Calculated properties

With r²SCAN, we obtain for ordered Cd0.5Zn0.5S [Pna21, orthorhombic] (remark: signs depend on the cell's orientation) a piezoelectric strain coefficient (d15) of 8.6 pC/N, a piezoelectric strain coefficient (d24) of 7.7 pC/N, a piezoelectric strain coefficient (d31) of 2.7 pC/N, a piezoelectric strain coefficient (d32) of 3.1 pC/N and a piezoelectric strain coefficient (d33) of -5.2 pC/N.